First-principles data

Ca2BiSbO6 [P21/c]; r²SCAN; volume: 13.6 Å³ per atom
Ga8 La1 Pd3 [#221]; r²SCAN; volume: 18.8 Å³ per atom